With r2SCAN meta-GGA, we obtain for L21 NbRu2Al ((001) in-plane biaxial strain of +1.5%, no out-of-plane cell relaxation) an electronic DOS in a window of about ±0.2 eV centered on the Fermi energy of 0.039 states/eV per atom, a strain-induced change in total energy of 11.63 meV per atom and a mean in-plane stress (negative in compression) of 8.245 GPa.
Calculations on ordered In0.5GaAl0.5O3 in R-3 with HSE06 hybrid DFT yield a volume of 10.5 A^3/atom.
With r2SCAN meta-GGA, we obtain for BeCd4SSe4 in R3m a formation enthalpy of -0.74 eV/atom.
With HSE06 hybrid DFT, we obtain for CaCl2-type PtO2 (uniaxial strain ∥ [001]: -4.5%) a calculated minimum direct band gap of 2.206 eV, a strain-induced change in total energy of 30.25 meV per atom and a uniaxial stress σ (positive in tension) of -19.25 GPa.